Task: estimate the EAM (force field) result for the (110) surface of Au5Ag4Al (P4/mmm) (4.2 Å film).
Answer: surface energy per unit area 1.05 J m-2

Task: estimate the PBEsol result for the (11-20) surface plane of BaBiPt (#194) (9.4 Å film).
Answer: surface energy per unit area 0.69 J m-2

Task: estimate the PBEsol result for the (010) surface of Al2GaPAs2 (Imm2) (11.9 Å film).
Answer: surface energy per unit area 0.84 J m-2

Q: What does r2SCAN give for the (10-10) surface plane of GaNiTa (#189) (10.9 Å film)?
A: The surface energy per unit area is 2.71 J m-2.